* α-cristobalite SiO2(101) with 4.9 OCH3 per nm², recoil ejection of H from the surface, outermost H atom with 1 H-C bond to the surface, recoil along the outward surface normal, 1.63 nm² cell, 0 K: DFT-r2SCAN initial length of the H–C bond to the surface 1.09 Å, q(H) of the kicked atom (Bader partitioning, before recoil) 0.06 e, average QTAIM charge of the C atoms directly bonded to it before the impulse 0.38 e